Calculated properties

the TiN film grown by thermal ALD from sequential TiI4 and NH3 exposures, in that order, on N/Ti-terminated TiN(100) (doses: 10 Pa for 2 s then 100 Pa for 10 s, with 5 s purges) was studied in a mean-field microkinetic model on rev-vdW-DF2 (worse than guessing on published processes) (remark: this model missed its lab check; the model lacks some of a nitride's states, so a lack of growth may be false; no growth of TiN; that may be false, as this functional puts deposition too far uphill), where its net N gain per ALD cycle at a substrate temperature of 100 °C equals 0.00 atoms/nm², its net Ti gain per ALD cycle at a substrate temperature of 100 °C equals 0.00 atoms/nm², its net N gain per ALD cycle at a substrate temperature of 200 °C equals 0.00 atoms/nm², its net Ti gain per ALD cycle at a substrate temperature of 200 °C equals 0.00 atoms/nm², its net N gain per ALD cycle at a substrate temperature of 300 °C equals 0.00 atoms/nm² and its net Ti gain per ALD cycle at a substrate temperature of 300 °C equals 0.00 atoms/nm².